Simulation summary

| Compound | System | Theory | Remark | Vacuum level shift relative to the unmodified surface, referenced to the electrostatic potential deep in the slab [eV] |
|---|---|---|---|---|
| HBr/anatase-TiO2(101) (coverage 2.6 nm⁻², clean starting surface) | 1.16 nm² surface cell | r2SCAN+rVV10 | - | 0.65 |
| (111) surface of cubic bixbyite Y2O3, initially clean, after substitution of 2 Cl for each of 1.5 O atoms per nm² | 1.94 nm² surface cell | RPBE//r2SCAN+rVV10 | - | 0.94 |
| restructured clean m-HfO2(001) after adsorption of 8.5 HBr molecules per nm² | 1.05 nm² surface cell | RPBE//r2SCAN+rVV10 | a rebuilt layer, which a real surface needn't reach | 0.73 |
| OH-covered m-ZrO2(-111) with 4.5 nm⁻² bridge-bonded OH, after one-for-one Cl-for-OH exchange of 4.5 OH nm⁻² | 1.33 nm² surface cell | RPBE//r2SCAN+rVV10 | - | 1.56 |
| fluorinated (0001) surface of wurtzite ZnO (initial bridging F coverage 5.6 nm⁻²) at an adsorbed HF coverage of 7.4 nm⁻² | 1.08 nm² surface cell | HSE06//r2SCAN+rVV10 | a rebuilt layer, which a real surface needn't reach; the polar slab has an unscreened field | -0.14 |
| initially bare Si0.5Ge0.5(100), with buckled dimers (p(2×2)), after adsorbing 1.6 HCl per nm² | 1.23 nm² surface cell | RPBE//r2SCAN+rVV10 | one random arrangement of the alloy; r2SCAN+rVV10 missed its lab check on level shifts | 0.30 |
| β-Si3N4(0001) slab functionalized with F (6.0 nm⁻²) and NH (6.0 nm⁻²), with HF subsequently adsorbed at 2.7 nm⁻² | 1.50 nm² surface cell | rev-vdW-DF2//r2SCAN+rVV10 | a rebuilt layer, which a real surface needn't reach | -0.03 |
| initially bare GaN(10-10) surface at HCl coverage of 4.1 nm⁻² | 0.99 nm² surface cell | r2SCAN+rVV10 | - | 1.33 |